Task: estimate the RPBE ΔSCF on r²SCAN+rVV10 geometries result for a Cl atom (bonded to 3 Ru of the surface) of reacted SiHCl3 (split into Cl2Si (on Ru), H (on Ru) and Cl (on Ru)) on adsorbate-free Ru (0001) facet (adsorbed at an areal density of 0.99/nm²) (remark: not checked against measurements; other products may be lower).
Answer: BE(Cl 2p3/2) + Φ(adsorbate-free surface) − BE(Cl 2p3/2, Cl bonded to Si in SiHCl3 gas) -2.78 eV

Task: estimate the PBEsol ΔSCF on r²SCAN+rVV10 geometries result for a Cl atom (in Cl4Mo; bonded to Mo; accepting 2 H bonds from O; one of 2 alike) of the adsorbed product of the step O-H* + MoCl5 → O-MoCl4* + HCl on α-cristobalite SiO2(101) surface with 4.9 single silanol groups per nm² (adsorbed at an areal density of 0.61/nm²) (remark: not checked against measurements; the product may have lower forms).
Answer: Cl 2p3/2 binding energy shift relative to Cl bonded to H in gas-phase HCl -2.53 eV